crystal; space group; system; functional; remark; result
intermetallic Pt2Au; P-3m1; (0001) face, slab thickness = 7.0 Å; SG4; -; surface energy 1.77 J/m2
intermetallic Y2Pt2Bi; P4/mbm; neutral antisite Y on the Pt sublattice (Y_Pt), relative to the pure elements, supercell of 30 atoms; HSE06; doubtful: it includes the strain energy of another functional's geometry; formation energy 3.04 eV
titanium palladium antimonide Ti5PdSb2; I4/mcm; (100) face, slab thickness = 10.4 Å; r²SCAN; -; density of states within about 0.2 eV of the Fermi level 1.171 states/eV per atom
SmNi2B2C; I4/mmm; (100) face, slab thickness = 7.2 Å; HSE06; -; work function 3.68 eV
Cd3ZnSe3Te; Pmm2; neutral vacancy on the Se sublattice (V_Se) (site 1 of 3), supercell of 32 atoms; HSE06; -; "computed widest gap near the Fermi level 1.875 eV; computed gap between filled and empty levels 1.875 eV"
intermetallic Mg4AlSn; P4/mmm; (101) face, slab thickness = 15.4 Å; HSE06; doubtful; density of states within about 0.2 eV of the Fermi level 0.258 states/eV per atom
Ge4SiC; I-4m2; Sb dopant on a Ge site (Sb_Ge) (next to 2 C and 2 Ge), 1 in every 20 substituted; LDA; -; substitution energy 0.93 eV
BaIrNiCu; R3m; (11-20) surface, 6.3 Å film; HSE06; -; density of states within about 0.2 eV of the Fermi level 0.431 states/eV per atom
TaMo2S6; -; sheet; r²SCAN+SOC; -; density of states within about 0.4 eV of the Fermi level 0.287 states/eV per atom
titanium molybdenum vanadium sulfide TiMo2VS8; P3m1; -; rVV10; -; "density of states within about 0.4 eV of the Fermi level 0.255 states/eV per atom; spin polarisation near the Fermi level -19.76 %; largest spin moment on one atom 0.816 μB"
intermetallic Fe2PtPd; P4/mmm; (110) face, slab thickness = 3.8 Å; HISS; doubtful: the run may have ended in a false, metastable or unconverged electronic or spin state; "density of states within about 0.2 eV of the Fermi level 0.266 states/eV per atom; spin polarisation near the Fermi level -44.00 %; largest spin moment on one atom 3.559 μB"
intermetallic TiPt2Al4; R-3m; (0001) face, slab thickness = 13.8 Å; MVS; -; work function 4.43 eV
Ga2Al4N3P3; P3m1; neutral vacancy on the N sublattice (V_N) (site 1 of 3), supercell of 48 atoms; r²SCAN; -; "mean outward shift of the defect site's first shell of neighbours -0.018 Å; largest shift of a host atom 0.411 Å"
SrRh6GeAs3; P-6m2; -; r²SCAN; -; density of states within about 0.4 eV of the Fermi level 0.447 states/eV per atom
YbAl2Ge2; -; (0001) film, about 14 Å thick; HSE06; doubtful; density of states within about 0.2 eV of the Fermi level 0.073 states/eV per atom
hafnium tantalum niobium carbide Hf2TaNbC4; R-3m; -; PBEsol; doubtful: the average over energy may be far from the value at the Fermi level itself, and can even change the other way; density of states within about 0.4 eV of the Fermi level 0.284 states/eV per atom